Computed values

[r2SCAN shifted to the HSE06 gap with spin–orbit coupling] Pb2P2O7 in P-1: threshold energy for direct absorption of 1 per micrometer = 4.96 eV, computed onset–gap separation (E_onset − E_gap) = 0.24 eV, threshold energy for direct absorption of 10 per micrometer = 5.33 eV, direct absorption coefficient at 589 nm = 0.00 per μm, η_max of an ideal 0.5 μm thick solar cell (direct transitions only) = 0.0 %
[r2SCAN shifted to the HSE06 gap] CsAuF6 in R-3: threshold energy for direct absorption of 1 per micrometer = 4.67 eV, computed onset–gap separation (E_onset − E_gap) = 0.07 eV, threshold energy for direct absorption of 10 per micrometer = 5.88 eV, direct absorption coefficient at 589 nm = 0.00 per μm, η_max of an ideal 0.5 μm thick solar cell (direct transitions only) = 0.0 %
[r2SCAN shifted to the HSE06 gap] Ba5(BO3)3(CN) in C222_1: threshold energy for direct absorption of 1 per micrometer = 5.22 eV, computed onset–gap separation (E_onset − E_gap) = 0.15 eV, threshold energy for direct absorption of 10 per micrometer = 7.21 eV, direct absorption coefficient at 589 nm = 0.00 per μm, η_max of an ideal 0.5 μm thick solar cell (direct transitions only) = 0.0 %
[r2SCAN+U+rVV10 shifted to the HSE06 gap] CsBa2VCl8 in P2/m: threshold energy for direct absorption of 1 per micrometer = 2.98 eV, computed onset–gap separation (E_onset − E_gap) = 0.09 eV, threshold energy for direct absorption of 10 per micrometer = 5.56 eV, direct absorption coefficient at 589 nm = 0.00 per μm, η_max of an ideal 0.5 μm thick solar cell (direct transitions only) = 1.9 %
[r2SCAN+U shifted to the HSE06 gap] AgMo2O2(PO4)(P2O7) in P2_1/c: threshold energy for direct absorption of 1 per micrometer = 3.16 eV, computed onset–gap separation (E_onset − E_gap) = 0.32 eV, threshold energy for direct absorption of 10 per micrometer = 4.08 eV, direct absorption coefficient at 589 nm = 0.00 per μm, η_max of an ideal 0.5 μm thick solar cell (direct transitions only) = 2.9 %
[r2SCAN+U+rVV10 shifted to the HSE06 gap] RbYNiCl6 in P312: threshold energy for direct absorption of 1 per micrometer = 5.00 eV, computed onset–gap separation (E_onset − E_gap) = 0.33 eV, threshold energy for direct absorption of 10 per micrometer = 5.08 eV, direct absorption coefficient at 589 nm = 0.00 per μm, η_max of an ideal 0.5 μm thick solar cell (direct transitions only) = 0.0 %
[r2SCAN+rVV10 shifted to the HSE06 gap] PbNpO2(TeO3)2 in C2/m: threshold energy for direct absorption of 1 per micrometer = 3.58 eV, computed onset–gap separation (E_onset − E_gap) = 0.56 eV, threshold energy for direct absorption of 10 per micrometer = 4.49 eV, direct absorption coefficient at 589 nm = 0.00 per μm, η_max of an ideal 0.5 μm thick solar cell (direct transitions only) = 1.0 %
[r2SCAN+rVV10 shifted to the HSE06 gap] C18H10N2S2 in Pmn2_1: threshold energy for direct absorption of 1 per micrometer = 3.13 eV, computed onset–gap separation (E_onset − E_gap) = 0.08 eV, threshold energy for direct absorption of 10 per micrometer = 3.39 eV, direct absorption coefficient at 589 nm = 0.00 per μm, η_max of an ideal 0.5 μm thick solar cell (direct transitions only) = 3.0 %
[r2SCAN+rVV10 shifted to the HSE06 gap] YGaCl4 in C2/c: threshold energy for direct absorption of 1 per micrometer = 4.58 eV, computed onset–gap separation (E_onset − E_gap) = 0.21 eV, threshold energy for direct absorption of 10 per micrometer = 4.64 eV, direct absorption coefficient at 589 nm = 0.00 per μm, η_max of an ideal 0.5 μm thick solar cell (direct transitions only) = 0.0 %
[r2SCAN+rVV10 shifted to the HSE06 gap] K3CeY2Se6 in C2/m: threshold energy for direct absorption of 1 per micrometer = 3.23 eV, computed onset–gap separation (E_onset − E_gap) = 0.40 eV, threshold energy for direct absorption of 10 per micrometer = 5.22 eV, direct absorption coefficient at 589 nm = 0.00 per μm, η_max of an ideal 0.5 μm thick solar cell (direct transitions only) = 1.3 %
[r2SCAN shifted to the HSE06 gap] Sr4PtZr3O12 in P-1: threshold energy for direct absorption of 1 per micrometer = 4.04 eV, computed onset–gap separation (E_onset − E_gap) = 0.62 eV, threshold energy for direct absorption of 10 per micrometer = 5.10 eV, direct absorption coefficient at 589 nm = 0.00 per μm, η_max of an ideal 0.5 μm thick solar cell (direct transitions only) = 0.1 %
[r2SCAN shifted to the HSE06 gap] Rb3Co2H9 in P6_3/mmc: threshold energy for direct absorption of 1 per micrometer = 4.03 eV, computed onset–gap separation (E_onset − E_gap) = 0.09 eV, threshold energy for direct absorption of 10 per micrometer = 6.22 eV, direct absorption coefficient at 589 nm = 0.00 per μm, η_max of an ideal 0.5 μm thick solar cell (direct transitions only) = 0.0 %
[r2SCAN shifted to the HSE06 gap] KLaCdO3 in P21/m: threshold energy for direct absorption of 1 per micrometer = 4.12 eV, computed onset–gap separation (E_onset − E_gap) = 0.39 eV, threshold energy for direct absorption of 10 per micrometer = 4.65 eV, direct absorption coefficient at 589 nm = 0.00 per μm, η_max of an ideal 0.5 μm thick solar cell (direct transitions only) = 0.0 %
[r2SCAN shifted to the HSE06 gap] LiY2AgS4 in P2/m: threshold energy for direct absorption of 1 per micrometer = 3.29 eV, computed onset–gap separation (E_onset − E_gap) = 0.62 eV, threshold energy for direct absorption of 10 per micrometer = 3.66 eV, direct absorption coefficient at 589 nm = 0.00 per μm, η_max of an ideal 0.5 μm thick solar cell (direct transitions only) = 1.9 %
[r2SCAN+rVV10 shifted to the HSE06 gap] K3Sm2YSe6 in C2/m (remark: 4f levels left out): threshold energy for direct absorption of 1 per micrometer = 3.40 eV, computed onset–gap separation (E_onset − E_gap) = 0.72 eV, threshold energy for direct absorption of 10 per micrometer = 3.51 eV, direct absorption coefficient at 589 nm = 0.00 per μm, η_max of an ideal 0.5 μm thick solar cell (direct transitions only) = 1.4 %
[r2SCAN+U shifted to the HSE06 gap] FeAl2O4 in Imma: threshold energy for direct absorption of 1 per micrometer = 4.44 eV, computed onset–gap separation (E_onset − E_gap) = 1.28 eV, threshold energy for direct absorption of 10 per micrometer = 6.08 eV, direct absorption coefficient at 589 nm = 0.00 per μm, η_max of an ideal 0.5 μm thick solar cell (direct transitions only) = 0.1 %